crystal  space group  case  method  result
NbTaB₃  Amm2  +0.5% [010] uniaxial strain  PBEsol  volume 9.9 Å³ per atom
Sc₈C₂N₂Se₃S  C2/m  -  PBEsol  energy of formation -1.59 eV per atom